Compound & Space group & System & Theory & Remark & Magnetization M [μ_B/atom] \\
\hline
GdNbS$_4$ & C2/c & - & HSE06 & - & 1.17 \\
Sc$_2$V$_2$AsP$_3$O$_{16}$ & Cm & AFM, alternating (001) planes & HSE06 & - & 0.00 \\
SrFe$_2$Se$_6$ & P$\bar{3}$1m & - & LDA & doubtful: the cell's symmetry or starting geometry may have kept it from a lower structure & 0.11 \\
Zr$_2$VNiGe$_2$ & P$\bar{4}$m2 & - & LDA & - & 0.08 \\
MnFeCo$_2$Pd$_6$ & P2$_1$/m & fixed MnFeCo$_2$Ni$_6$ cell & r2SCAN & - & 1.24 \\
U$_2$NBiTe$_2$ & P$\bar{4}$m2 & - & SOGGA & - & 0.79 \\
C$_6$H$_{15}$Cl$_3$CuN$_2$O & Pna2$_1$ & under 1.5 GPa pressure & HLE17 & - & 0.04 \\
Ni$_{13}$CoIr$_2$ & P4/mmm & - & vdW-DF2 & - & 0.48 \\
Fe2NiPb & P4/mmm & - & LDA & - & 1.12 \\
Mn$_2$Pt$_2$Ni$_3$ & Cmmm & - & PBEsol & - & 0.41 \\
CuFeCl$_3$I & P1 & - & r2SCANh & not the ground state & 0.83 \\
MgBeMn$_2$Te$_4$ & Cm & +1.5% uniaxial deformation along [010] & r2SCAN & - & 0.00 \\
CrAu$_4$ & I4/m & spin-parallel state & LDA (VWN) & - & 0.71 \\
CaCoNiGe2 & I-4m2 & - & HSEsol & - & 0.25 \\
Nb$_3$WFe$_2$ & P4/mmm & AFM, alternating (100) planes & SCAN & - & 0.00 \\
OsP$_6$O$_{12}$ & R$\bar{3}$ & - & rev-vdW-DF2 & - & 0.10 \\
BaMoWO$_6$ & P$\bar{3}$1c & - & PBEsol & - & 0.22 \\
CuCo$_4$ & I4/m & - & BEEF-vdW & - & 1.29 \\
CoRh$_6$Ni & I4/mmm & - & r2SCAN & doubtful & 0.30 \\
NiWO4 & P2/c & spins parallel & HLE16 & - & 0.33 \\
Eu$_2$MgZnAl$_6$ & C222 & (100)-plane biaxial strain: -1.5% & HISS & - & 1.41 \\
Co$_6$PdPt$_3$Ni$_4$ & P1 & - & PBEsol & - & 1.04 \\
Fe$_5$Co$_2$Ni & Cmm2 & +1% uniaxial deformation along [100] & PBEsol & - & 2.00 \\
NiSeO$_3$ & Pnma & - & HSE06 & not the ground state & 0.40 \\